Within r2SCAN, the complex formed by a substitutional In dopant and Li at an interstitial site in Si (0 charge state, C_3v configuration) is found to have a mean distance from Li to 3 Si neighbours (for the defect's Li, 64-site cell, one k-point) of 2.480 Å and a net spin moment of 0 μB.